DFT results

We ran HSE06+SOC on the SiGe (Ge content 65.625%)/SiGe (Ge content 25%) interface, pseudomorphic on Si₀.₇₅Ge₀.₂₅(001) and found that its conduction band offset Ec(Si₀.₇₅Ge₀.₂₅) − Ec(Si₀.₃₄₃₇₅Ge₀.₆₅₆₂₅) is -0.191 eV, its valence band offset Ev(Si₀.₃₄₃₇₅Ge₀.₆₅₆₂₅) − Ev(Si₀.₇₅Ge₀.₂₅) is 0.422 eV, its computed Eg(Si₀.₃₄₃₇₅Ge₀.₆₅₆₂₅) is 0.789 eV and its computed Eg(Si₀.₇₅Ge₀.₂₅) is 1.02 eV.
We ran a dielectric-dependent hybrid+SOC on the SrZrO₃/La₀.₅Bi₀.₅In₀.₂₅Lu₀.₇₅O₃ interface, pseudomorphic on SrZrO₃(001) (remark: this method failed a lab check: barrier for electrons) and found that its conduction band offset Ec(La₀.₅Bi₀.₅In₀.₂₅Lu₀.₇₅O₃) − Ec(SrZrO₃) is -0.804 eV.
We ran HSE06+SOC on the In₀.₃₁₂₅Al₀.₁₈₇₅Ga₀.₅As₀.₆₂₅P₀.₃₇₅/InGaAs (In content 62.5%) interface, pseudomorphic on InP(110) and found that its conduction band offset Ec(In₀.₆₂₅Ga₀.₃₇₅As) − Ec(In₀.₃₁₂₅Al₀.₁₈₇₅Ga₀.₅As₀.₆₂₅P₀.₃₇₅) is -0.330 eV, its valence band offset Ev(In₀.₃₁₂₅Al₀.₁₈₇₅Ga₀.₅As₀.₆₂₅P₀.₃₇₅) − Ev(In₀.₆₂₅Ga₀.₃₇₅As) is -0.175 eV, its computed Eg(In₀.₃₁₂₅Al₀.₁₈₇₅Ga₀.₅As₀.₆₂₅P₀.₃₇₅) is 1.06 eV and its computed Eg(In₀.₆₂₅Ga₀.₃₇₅As) is 0.553 eV.
We ran HSE06+SOC on the AlGaAs (Al content 6.25%)/GaAs interface, pseudomorphic on GaAs(110) and found that its conduction band offset Ec(GaAs) − Ec(Al₀.₀₆₂₅Ga₀.₉₃₇₅As) is -0.0348 eV, its valence band offset Ev(Al₀.₀₆₂₅Ga₀.₉₃₇₅As) − Ev(GaAs) is -0.0380 eV, its computed Eg(Al₀.₀₆₂₅Ga₀.₉₃₇₅As) is 1.38 eV and its computed Eg(GaAs) is 1.30 eV.
We ran a dielectric-dependent hybrid+SOC on the SrSnO₃/K₀.₅Na₀.₅TaO₃ interface, pseudomorphic on BaSn₀.₂₅Ti₀.₇₅O₃(001) (remark: this method failed a lab check: barrier for electrons) and found that its conduction band offset Ec(K₀.₅Na₀.₅TaO₃) − Ec(SrSnO₃) is -0.0466 eV.
We ran HSE06+SOC on InAs/Al0.375Ga0.625Sb on InAs(001) and found that its conduction band offset Ec(Al₀.₃₇₅Ga₀.₆₂₅Sb) − Ec(InAs) is 1.22 eV, its valence band offset Ev(InAs) − Ev(Al₀.₃₇₅Ga₀.₆₂₅Sb) is -0.458 eV, its computed Eg(InAs) is 0.300 eV and its computed Eg(Al₀.₃₇₅Ga₀.₆₂₅Sb) is 1.06 eV.
When In0.9375Al0.0625As0.6875Sb0.3125/In0.3125Ga0.6875As0.1875Sb0.8125 on In0.25Ga0.75Sb(001) is calculated with HSE06+SOC, the conduction band offset Ec(In₀.₃₁₂₅Ga₀.₆₈₇₅As₀.₁₈₇₅Sb₀.₈₁₂₅) − Ec(In₀.₉₃₇₅Al₀.₀₆₂₅As₀.₆₈₇₅Sb₀.₃₁₂₅) is 0.373 eV, the valence band offset Ev(In₀.₉₃₇₅Al₀.₀₆₂₅As₀.₆₈₇₅Sb₀.₃₁₂₅) − Ev(In₀.₃₁₂₅Ga₀.₆₈₇₅As₀.₁₈₇₅Sb₀.₈₁₂₅) is -0.282 eV, the computed Eg(In₀.₉₃₇₅Al₀.₀₆₂₅As₀.₆₈₇₅Sb₀.₃₁₂₅) is 0.0751 eV and the computed Eg(In₀.₃₁₂₅Ga₀.₆₈₇₅As₀.₁₈₇₅Sb₀.₈₁₂₅) is 0.166 eV.
When the β-(Al0.125Ga0.875)2O3/β-AlIn0.5Ga0.5O3 interface, pseudomorphic on β-(Al0.125Ga0.875)2O3(010) is calculated with a dielectric-dependent hybrid+SOC, the conduction band offset Ec(β-AlIn0.5Ga0.5O3) − Ec(β-(Al0.125Ga0.875)2O3) is -0.236 eV, the computed Eg(β-(Al0.125Ga0.875)2O3) is 5.31 eV and the computed Eg(β-AlIn₀.₅Ga₀.₅O₃) is 5.16 eV.
We ran HSE06+SOC on the Si/SiGe (Ge content 31.25%) interface, pseudomorphic on Si₀.₈₁₂₅Ge₀.₁₈₇₅(110) and found that its conduction band offset Ec(Si₀.₆₈₇₅Ge₀.₃₁₂₅) − Ec(Si) is 0.137 eV, its valence band offset Ev(Si) − Ev(Si₀.₆₈₇₅Ge₀.₃₁₂₅) is -0.248 eV, its computed Eg(Si) is 1.07 eV and its computed Eg(Si₀.₆₈₇₅Ge₀.₃₁₂₅) is 0.961 eV.
We ran HSE06+SOC on the CdMgS (Cd content 6.25%)/Ge interface, pseudomorphic on GaAs(110) (remark: this method failed a lab check: barrier for electrons) and found that its conduction band offset Ec(Ge) − Ec(Cd₀.₀₆₂₅Mg₀.₉₃₇₅S) is -0.427 eV.
When the GaSb/InGaAs (In content 62.5%) interface, pseudomorphic on GaSb(001) is calculated with HSE06+SOC, the conduction band offset Ec(In₀.₆₂₅Ga₀.₃₇₅As) − Ec(GaSb) is -0.842 eV, the valence band offset Ev(GaSb) − Ev(In₀.₆₂₅Ga₀.₃₇₅As) is 0.421 eV, the computed Eg(GaSb) is 0.589 eV and the computed Eg(In₀.₆₂₅Ga₀.₃₇₅As) is 0.168 eV.
When the SiGe (Ge content 25%)/SiGe (Ge content 78.125%) interface, pseudomorphic on Si₀.₇₅Ge₀.₂₅(001) is calculated with HSE06+SOC, the conduction band offset Ec(Si₀.₂₁₈₇₅Ge₀.₇₈₁₂₅) − Ec(Si₀.₇₅Ge₀.₂₅) is 0.242 eV, the valence band offset Ev(Si₀.₇₅Ge₀.₂₅) − Ev(Si₀.₂₁₈₇₅Ge₀.₇₈₁₂₅) is -0.552 eV, the computed Eg(Si₀.₇₅Ge₀.₂₅) is 1.02 eV and the computed Eg(Si₀.₂₁₈₇₅Ge₀.₇₈₁₂₅) is 0.710 eV.
When the CdTe/Cd₀.₈₁₂₅Mg₀.₁₈₇₅S₀.₀₆₂₅Se₀.₀₆₂₅Te₀.₈₇₅ interface, pseudomorphic on CdTe(001) is calculated with HSE06+SOC, the conduction band offset Ec(Cd₀.₈₁₂₅Mg₀.₁₈₇₅S₀.₀₆₂₅Se₀.₀₆₂₅Te₀.₈₇₅) − Ec(CdTe) is -0.0127 eV, the valence band offset Ev(CdTe) − Ev(Cd₀.₈₁₂₅Mg₀.₁₈₇₅S₀.₀₆₂₅Se₀.₀₆₂₅Te₀.₈₇₅) is 0.129 eV, the computed Eg(CdTe) is 1.27 eV and the computed Eg(Cd₀.₈₁₂₅Mg₀.₁₈₇₅S₀.₀₆₂₅Se₀.₀₆₂₅Te₀.₈₇₅) is 1.38 eV.
When the AlGaAs (Al content 50%)/In₀.₁₈₇₅Al₀.₀₆₂₅Ga₀.₇₅As₀.₃₇₅P₀.₆₂₅ interface, pseudomorphic on GaAs(001) is calculated with HSE06+SOC, the conduction band offset Ec(In₀.₁₈₇₅Al₀.₀₆₂₅Ga₀.₇₅As₀.₃₇₅P₀.₆₂₅) − Ec(Al₀.₅Ga₀.₅As) is -0.152 eV, the valence band offset Ev(Al₀.₅Ga₀.₅As) − Ev(In₀.₁₈₇₅Al₀.₀₆₂₅Ga₀.₇₅As₀.₃₇₅P₀.₆₂₅) is -0.0211 eV, the computed Eg(Al₀.₅Ga₀.₅As) is 1.96 eV and the computed Eg(In₀.₁₈₇₅Al₀.₀₆₂₅Ga₀.₇₅As₀.₃₇₅P₀.₆₂₅) is 1.78 eV.
When AlP0.375Sb0.625/In0.875Ga0.125P0.4375Sb0.5625 on GaSb(001) is calculated with HSE06+SOC, the conduction band offset Ec(In₀.₈₇₅Ga₀.₁₂₅P₀.₄₃₇₅Sb₀.₅₆₂₅) − Ec(AlP₀.₃₇₅Sb₀.₆₂₅) is -0.387 eV, the valence band offset Ev(AlP₀.₃₇₅Sb₀.₆₂₅) − Ev(In₀.₈₇₅Ga₀.₁₂₅P₀.₄₃₇₅Sb₀.₅₆₂₅) is -0.295 eV, the computed Eg(AlP₀.₃₇₅Sb₀.₆₂₅) is 1.12 eV and the computed Eg(In₀.₈₇₅Ga₀.₁₂₅P₀.₄₃₇₅Sb₀.₅₆₂₅) is 0.439 eV.
When the In₀.₅₆₂₅Ga₀.₄₃₇₅As₀.₅₆₂₅P₀.₄₃₇₅/AlGaAs (Al content 18.75%) interface, pseudomorphic on GaAs(001) is calculated with HSE06+SOC, the conduction band offset Ec(Al₀.₁₈₇₅Ga₀.₈₁₂₅As) − Ec(In₀.₅₆₂₅Ga₀.₄₃₇₅As₀.₅₆₂₅P₀.₄₃₇₅) is 0.317 eV, the valence band offset Ev(In₀.₅₆₂₅Ga₀.₄₃₇₅As₀.₅₆₂₅P₀.₄₃₇₅) − Ev(Al₀.₁₈₇₅Ga₀.₈₁₂₅As) is 0.0670 eV, the computed Eg(In₀.₅₆₂₅Ga₀.₄₃₇₅As₀.₅₆₂₅P₀.₄₃₇₅) is 1.15 eV and the computed Eg(Al₀.₁₈₇₅Ga₀.₈₁₂₅As) is 1.53 eV.